Computed values

formula; symmetry; method; remark; crystal density [g/cm3]; avg. NN distance r_NN [angstrom]; lattice constant a [angstrom]; b lattice parameter [angstrom]; c [angstrom]; β (conventional cell) [degrees]
PbCr2O5; P21/m; DFT (PBEsol); not the ground state; 6.264; 1.847; 5.116; 3.823; 10.60; 90.01